{"formula": "model 3 of the SiO2/Si(001) interface", "case": "Si atom (bonded to 4 Si at 2.35 to 2.57 Å; 2.1 Å from the defect's centre; 7.7 Å into the Si from the interface) at a Si vacancy (charge -2; 8.8 Å into the Si from the interface) in a stack", "xc": "hybrid DFT (HSE06)", "remark": "one small model of the interface; the carrier is trapped on other atoms nearby", "IAO atomic charge of silicon in the electronic ground state [e]": -0.09}